According to GGA-PBEsol, TiV$_{2}$N(100) (P4/nmm, No. 129) (7.5-Å-thick slab) has a surface energy γ of 2.97 J/m^2. At the HSE06 hybrid DFT level, LaIrZn(11$\bar{2}$0) (P$\bar{6}$m2, No. 187) (4.3-Å-thick slab) (remark: doubtful: it includes the strain energy of another functional's geometry) shows a surface energy γ of 0.79 J/m^2. According to r2SCAN meta-GGA, the (001) surface of CrRh2 (I41/amd) (11.3 Å film) (remark: doubtful: it includes the strain energy of another functional's geometry) has a surface energy γ of 2.42 J/m^2. According to DFT-LDA, MgZrN$_{2}$(110) (I4$_{1}$/amd, No. 141) (4.7-Å-thick slab) (remark: doubtful: it includes the strain energy of another functional's geometry) has a surface energy γ of 3.14 J/m^2. According to PET-MAD-S 1.6 (machine-learned potential), RbCuFCl$_{2}$(100) (I4/mcm, No. 140) (10.9-Å-thick slab) has a surface energy γ of 0.25 J/m^2. According to r²SCAN+SOC, WRh$_{3}$Al$_{2}$(110) (P4/mmm, No. 123) (12.1-Å-thick slab) (remark: doubtful: it includes the strain energy of another functional's geometry) has a surface energy γ of 2.41 J/m^2. According to MACE-MPA-0 (machine-learned potential), Sr$_{5}$AgO$_{6}$(010) (C2/m, No. 12) (5.3-Å-thick slab) has a surface energy γ of 1.17 J/m^2. According to r2SCAN meta-GGA, half-Heusler NaCdAs(110) (4.6-Å-thick slab) has a surface energy γ of 0.35 J/m^2. According to r2SCAN meta-GGA, NiCu$_{2}$Si(100) (I$\bar{4}$m2, No. 119) (5.4-Å-thick slab) has a surface energy γ of 1.81 J/m^2. According to PET-MAD-S 1.6 (machine-learned potential), Ag$_{8}$Al(001) (I4/mmm, No. 139) (6.1-Å-thick slab) has a surface energy γ of 1.05 J/m^2. At the r2SCAN meta-GGA level, Mg$_{2}$Co$_{3}$Ga(10$\bar{1}$0) (P6$_{3}$/mmc, No. 194) (4.2-Å-thick slab) (remark: doubtful: it includes the strain energy of another functional's geometry) shows a surface energy γ of 1.74 J/m^2. According to GGA-PBEsol, CdHg$_{2}$Zn$_{2}$Se$_{5}$(11$\bar{2}$0) (R3m, No. 160) (8.4-Å-thick slab) has a surface energy γ of 0.24 J/m^2. According to PET-OMAD-S (machine-learned potential), the (010) surface of Zr2Ru3PdSi3 (Amm2) (10.9 Å film) has a surface energy γ of 2.49 J/m^2. According to HSE06 hybrid DFT, Y$_{5}$CuGa$_{4}$(101) (P4/mmm, No. 123) (10.2-Å-thick slab) (remark: doubtful: it includes the strain energy of another functional's geometry) has a surface energy γ of 1.39 J/m^2. At the HISS+SOC level, BaSrMgAs$_{2}$(100) (Cmc2$_{1}$, No. 36) (9.0-Å-thick slab) (remark: doubtful: it includes the strain energy of another functional's geometry) shows a surface energy γ of 0.87 J/m^2. According to HSE06 hybrid DFT, Sc$_{3}$Pd$_{2}$Ni(10$\bar{1}$0) (P$\bar{3}$m1, No. 164) (7.9-Å-thick slab) (remark: doubtful: it includes the strain energy of another functional's geometry) has a surface energy γ of 1.45 J/m^2.